{"compound": "RbMo(SO4)2", "space_group": "P-3", "method": "r2SCAN+U", "1D u_rms(Rb) at 298 K [angstrom]": 0.148, "1D u_rms(Mo) at 298 K [angstrom]": 0.086, "1D u_rms(S) at 298 K [angstrom]": 0.091, "1D u_rms(O) at 298 K [angstrom]": 0.125}
{"compound": "Sm3NiAlS7", "space_group": "P63", "method": "r2SCAN meta-GGA", "1D u_rms(Sm) at 298 K [angstrom]": 0.090, "1D u_rms(Ni) at 298 K [angstrom]": 0.093, "1D u_rms(Al) at 298 K [angstrom]": 0.088, "1D u_rms(S) at 298 K [angstrom]": 0.090}
{"compound": "Hf3Ni4Sb2As2", "space_group": "I-42m", "method": "r2SCAN meta-GGA", "1D u_rms(Hf) at 298 K [angstrom]": 0.063, "1D u_rms(Ni) at 298 K [angstrom]": 0.072, "1D u_rms(Sb) at 298 K [angstrom]": 0.064, "1D u_rms(As) at 298 K [angstrom]": 0.073}
{"compound": "Li4Zn(NH2)6", "space_group": "C2221", "method": "r2SCAN meta-GGA", "1D u_rms(Li) at 298 K [angstrom]": 0.137, "1D u_rms(Zn) at 298 K [angstrom]": 0.126, "1D u_rms(N) at 298 K [angstrom]": 0.129, "1D u_rms(H) at 298 K [angstrom]": 0.212}